Calculated properties

Compound	System	Functional	Remark	Reaction threshold energy from thermochemistry at 0 K [eV]
gas-phase dissociative ionization e⁻ + TeCl(NMe2) → TeCl⁺ + NMe2 + 2 e⁻	-	r2SCAN-D4//ωB97X-D3(BJ)	not checked against measurements	10.57
reaction SiH(OSiH3)(g) + e⁻ → SiH⁻(g) + SiH3O(g)	-	B2GP-PLYP-D3(BJ)//ωB97X-D3(BJ)	not checked against measurements	4.18
gas-phase dissociative electron attachment e⁻ + Zr(MeCp)2Me → Zr(MeCp)2 + CH3⁻	-	r2SCAN-D4//ωB97X-D3(BJ)	not checked against measurements	2.89
dissociative ionization of gas-phase ZrHCl2 by electron impact to give ZrCl2⁺ + H + 2e⁻	-	B2GP-PLYP-D3(BJ)//ωB97X-D3(BJ)	not checked against measurements	10.25
gas-phase dissociative ionization e⁻ + B(OiPr) → B + OiPr⁺ (rearranged) + 2 e⁻	-	PBE0-D3(BJ)//ωB97X-D3(BJ)	not checked against measurements	11.86
gas-phase dissociative ionization e⁻ + InCl3(NCMe) → InCl2(NCMe)⁺ + Cl + 2 e⁻	NCMe: acetonitrile	PBE0-D3(BJ)//ωB97X-D3(BJ)	not checked against measurements	10.56
gas-phase ion-pair formation e⁻ + SnMe2(vinyl) → SnMe2⁺ + C2H3⁻ + e⁻	-	PBE0-D3(BJ)//ωB97X-D3(BJ)	not checked against measurements	9.07
formation of the CF3CHCH⁺ fragment ion via e⁻ + CF3CH=CHF → CF3CHCH⁺ + F + 2e⁻ in the gas phase	parent molecule: (E)-1,3,3,3-tetrafluoropropene	r2SCAN-D4//ωB97X-D3(BJ)	-	14.51
AsF2⁻ + O dissociation channel of electron attachment to an isolated AsOF2 molecule	-	r2SCAN-D4//ωB97X-D3(BJ)	not checked against measurements	2.59
dissociative (e,2e) ionization of gas-phase Ag(CO) to CO⁺ and neutral Ag	-	ωB97M-V//ωB97X-D3(BJ)	not checked against measurements	14.24
the gas-phase ion-pair formation e⁻ + Se(OH)(OiPr) → Se(OiPr)⁺ + OH⁻ + e⁻	-	B2GP-PLYP-D3(BJ)//ωB97X-D3(BJ)	not checked against measurements	9.34
gas-phase EI fragmentation pathway In(SiH3)2 + e⁻ → [In(SiH3)]⁺ + SiH3 + 2e⁻	-	B2GP-PLYP-D3(BJ)//ωB97X-D3(BJ)	not checked against measurements	8.31
the gas-phase ion-pair formation e⁻ + BCl(NMe2)2 → BCl(NMe2)⁺ + NMe2⁻ + e⁻	-	B2GP-PLYP-D3(BJ)//ωB97X-D3(BJ)	not checked against measurements	10.59
electron-induced heterolytic cleavage GeCl4 → GeCl3⁺ + Cl⁻ in the gas phase	-	PBE0-D3(BJ)//ωB97X-D3(BJ)	not checked against measurements	8.72
the gas-phase dissociative ionization e⁻ + RuH2(PF3)3 → RuH(PF3)3 + H⁺ + 2 e⁻	-	r2SCAN-D4//ωB97X-D3(BJ)	not checked against measurements	16.63
electron-induced loss of a singly charged oxygen cation from gas-phase FeOCl leaving neutral FeCl and 2 free electrons	-	CCSD(T)//ωB97X-D3(BJ)	not checked against measurements; a large triples correction; a ground state's spin is unsure	18.30